Task: estimate the r2SCAN+rVV10 result for the reaction N2H4(g) → NH2* + NH2* (dissociative adsorption; NH2 goes to the N atom and NH2 to the In atom) at two top atoms that face each other across a trough (bare In and bare N) on InN(10-10) surface without adsorbates (1.61 nm² supercell).
Answer: d(N-N) of the new bond, product 1.46 Å and r(N-In), bond formed, in the product geometry 2.29 Å